DFT results

cubic Laves phase LaRu2 / RPBE / ΔEf: -0.1 eV per atom
kesterite Cu2ZnGeS4 (I-4) / LAK / ΔEf: -0.6 eV per atom
c-Zr3N4 (I-43d) / HSE / ΔEf: -1.6 eV per atom
Sn2Ta2O7 (Fd-3m) / vdW-DF3-opt2 / ΔEf: -2.4 eV per atom
stannite-type copper cobalt tin sulfide / GGA-PBEsol / ΔEf: -0.3 eV per atom
Cs2SO4 (Pnma) / r²SCAN / ΔEf: -2.0 eV per atom [experiment: formation enthalpy = -1443 kJ/mol (orthorhombic)]
delta-aluminium oxyhydroxide (Pmn21) / r²SCAN / ΔEf: -2.5 eV per atom [experiment: AlO(OH) (boehmite, Cmcm): formation enthalpy = -2.591 eV/atom (298 K)]
Rb3Nb2AsSe11 (Cc) / r2SCAN+rVV10 / ΔEf: -0.9 eV per atom
cesium thulium cadmium telluride (CsTmCdTe3) (Cmcm) / BEEF-vdW / ΔEf: -1.1 eV per atom
tetraindium triselenide (In4Se3) (Pnnm) / r2SCAN0 / ΔEf: -0.6 eV per atom
scandium fluoride (ScF3) (Pm-3m) / HSE / ΔEf: -4.2 eV per atom [experiment: formation enthalpy = -1629.2 kJ/mol (298 K)]
K2EuGeSe5 (P21/c) / HSE / ΔEf: -1.1 eV per atom